compound	symmetry	case	method	result	measured
α-zinc chloride	-	-	r²SCAN+rVV10	density 3.14 g/cm³; energy above competing phases -737 meV/atom; cohesive energy 2.86 eV/atom	density 2.91 g/cm³ (α); ZnCl2 (phase not stated): cohesive energy 188.6 kcal/mol
TbHTe	P-6m2, hexagonal	-	r²SCAN+rVV10	density 8.21 g/cm³; energy above competing phases -133 meV/atom	-
P4S5I2	P1	-	r²SCAN+D4	density 2.67 g/cm³	-
MgAu2 intermetallic	Cmmm, orthorhombic	-	DFT (r2SCAN)	density 13.33 g/cm³; energy above competing phases 15 meV/atom; cohesive energy 3.31 eV/atom; states at Fermi level 0.26 per eV per atom	-
YAuAl intermetallic	P-62m, hexagonal	-	DFT (r2SCAN)	density 8.32 g/cm³; energy above competing phases 12 meV/atom; cohesive energy 4.58 eV/atom; states at Fermi level 0.52 per eV per atom	-
ZrNb3 intermetallic	Fm-3m, cubic	-	DFT (PBE)	density 8.03 g/cm³; energy above competing phases 79 meV/atom; cohesive energy 6.71 eV/atom; states at Fermi level 1.90 per eV per atom	-
LiBa intermetallic	Pm-3m, cubic	-	DFT (r2SCAN)	density 2.71 g/cm³; cohesive energy 1.79 eV/atom; states at Fermi level 1.45 per eV per atom	-
BrF (bromine monofluoride)	P21, monoclinic	-	r²SCAN+rVV10	density 4.08 g/cm³; cohesive energy 1.73 eV/atom	-
scandium iridium boride ScIr2B2	Fddd, orthorhombic	-	DFT (r2SCAN)	density 10.86 g/cm³; cohesive energy 6.85 eV/atom; states at Fermi level 0.507 per eV per atom	-
Cs3AgPb4 intermetallic	Pmmn, orthorhombic	-	DFT (r2SCAN)	density 6.01 g/cm³; energy above competing phases -6 meV/atom; cohesive energy 2.36 eV/atom	-
HfSCl	Pmmn, orthorhombic	spin-paired calculation	r²SCAN+rVV10	density 6.29 g/cm³; cohesive energy 5.60 eV/atom; states at Fermi level 0.332 per eV per atom	-
Ti2OF5	Imm2, orthorhombic	-	r²SCAN+U	density 3.02 g/cm³	-
K2SbAs3Te2	P21/m, monoclinic	-	r²SCAN+rVV10	density 4.26 g/cm³; energy above competing phases 29 meV/atom; cohesive energy 2.87 eV/atom	-
Mn2HF3	Cc, monoclinic	-	r²SCAN+U	density 3.75 g/cm³; energy above competing phases 30 meV/atom	-
lanthanum europium beryllium silicide LaEu2Be2Si4	Amm2, orthorhombic	-	DFT (r2SCAN)	density 5.23 g/cm³; cohesive energy 4.45 eV/atom; states at Fermi level 0.42 per eV per atom	-
MnP2O7	C2, monoclinic	-	r²SCAN+U	density 3.60 g/cm³	-
EuPdSn2	Cmcm	-	DFT (r2SCAN)	density 8.51 g/cm³; energy above competing phases -26 meV/atom; cohesive energy 3.93 eV/atom; states at Fermi level 0.45 per eV per atom	-
C54 titanium disilicide	-	-	DFT (PBE)	density 4.06 g/cm³; energy above competing phases 7 meV/atom; cohesive energy 5.36 eV/atom; states at Fermi level 0.39 per eV per atom	density 3.9 g/cm³ (orthorhombic)
NiPtAl4	I41/amd	-	DFT (r2SCAN)	density 6.24 g/cm³; energy above competing phases 55 meV/atom; cohesive energy 4.82 eV/atom; states at Fermi level 0.38 per eV per atom	-
LaRhPtGa3 intermetallic	P-6m2, hexagonal	-	DFT (PBE)	density 9.61 g/cm³; energy above competing phases 81 meV/atom; cohesive energy 4.64 eV/atom; states at Fermi level 0.80 per eV per atom	-
BaLaFe8	I4/mmm	-	DFT (r2SCAN)	density 6.21 g/cm³; energy above competing phases 75 meV/atom; cohesive energy 4.25 eV/atom; states at Fermi level 0.82 per eV per atom	-
FeO	P42/mmc	-	r²SCAN+rVV10	density 5.26 g/cm³; cohesive energy 5.17 eV/atom; states at Fermi level 0.33 per eV per atom	FeO (Fm-3m): cohesive energy 932 kJ/mol, or 4.83 eV per atom (heats of formation); FeO (wüstite, NaCl type, Fm-3m): density 5.7 g/cm³ (iron-deficient Fe1-xO)
Co2TeO6	C2/m, monoclinic	-	r²SCAN+U+rVV10	density 6.04 g/cm³	-
hexagonal MnFeP	P-62m	-	DFT (PBE)	density 6.82 g/cm³; energy above competing phases 8 meV/atom; cohesive energy 4.65 eV/atom; states at Fermi level 0.63 per eV per atom	-